According to r2SCAN+rVV10, schuetteite (Hg3O6S) [P31, No. 144] has an energy of exfoliation of 40.0 meV Å⁻².
At the r2SCAN+D4 level, LuGeSe3 [P21/c] shows an energy of exfoliation of 31.1 meV Å⁻² and an E_exf (no vdW term) of 15.9 meV Å⁻².
At the r2SCAN+rVV10 level, tetradymite-type Sb2Te2Se shows an energy of exfoliation of 19.3 meV Å⁻² and an E_exf (no vdW term) of 5.4 meV Å⁻².
At the r2SCAN+U+rVV10 level, MnCo3Ag3O8 [P2/m, No. 10] shows an energy of exfoliation of 27.0 meV Å⁻².
According to r2SCAN+rVV10, Si7C7H [P-3m1] has an energy of exfoliation of 20.5 meV Å⁻².
According to r2SCAN+rVV10, Zr2O2SeS [P4/nmm] has an energy of exfoliation of 25.3 meV Å⁻².
According to r2SCAN+rVV10, Mg10C9N18Br2 [P-3m1, No. 164] has an energy of exfoliation of 17.3 meV Å⁻².
According to r2SCAN+rVV10, Ta16S33 [R3m, No. 160] has an energy of exfoliation of 15.2 meV Å⁻².
According to r2SCAN+rVV10, VHfS4 [P2/m, No. 10] has an energy of exfoliation of 21.2 meV Å⁻².
According to r2SCAN+rVV10, HfPo2 [P-3m1] has an energy of exfoliation of 20.9 meV Å⁻².
According to r2SCAN+D4, GaGe2Si15Te2 [Cmc21] has an energy of exfoliation of 14.7 meV Å⁻².
At the r2SCAN+rVV10 level, NiPS3 [C2/m, No. 12] shows an energy of exfoliation of 18.3 meV Å⁻².
At the r2SCAN+U+rVV10 level, FeSi2O6H [P-1, No. 2] shows an energy of exfoliation of 15.5 meV Å⁻².
According to r2SCAN+rVV10, Ga4In10Se21 [P31c, No. 159] has an energy of exfoliation of 16.3 meV Å⁻².
According to r2SCAN+D4, LiB24N24 [P2/m] has an energy of exfoliation of 26.7 meV Å⁻² and an E_exf (no vdW term) of 11.2 meV Å⁻².
At the r2SCAN+rVV10 level, UO6S [P-1, No. 2] shows an energy of exfoliation of 12.3 meV Å⁻².
According to r2SCAN+U+rVV10, Co16MoO37Te7 [P1, No. 1] has an energy of exfoliation of 19.5 meV Å⁻².
At the r2SCAN+U+rVV10 level, CoHPO3·H2O [Pca21] shows an energy of exfoliation of 47.4 meV Å⁻².
According to r2SCAN+D4, NbZrTe4 [P2/m, No. 10] has an energy of exfoliation of 18.5 meV Å⁻² and an E_exf (no vdW term) of 6.9 meV Å⁻².
According to r2SCAN+D4, NbTiTe4 [P21/m, No. 11] has an energy of exfoliation of 18.5 meV Å⁻² and an E_exf (no vdW term) of 5.9 meV Å⁻².
According to r2SCAN+rVV10, FeBa2O3I [P4/nmm, No. 129] has an energy of exfoliation of 16.7 meV Å⁻² and an E_exf (no vdW term) of 2.8 meV Å⁻².
At the r2SCAN+rVV10 level, SbTe [Pm, No. 6] shows an energy of exfoliation of 25.4 meV Å⁻² and an E_exf (no vdW term) of 9.3 meV Å⁻².
At the r2SCAN+U+rVV10 level, Co3Ge2O5Cl4 [Cm, No. 8] shows an energy of exfoliation of 15.9 meV Å⁻².
According to r2SCAN+rVV10, Zr4Te9 [R-3m] has an energy of exfoliation of 24.5 meV Å⁻² and an E_exf (no vdW term) of 8.6 meV Å⁻².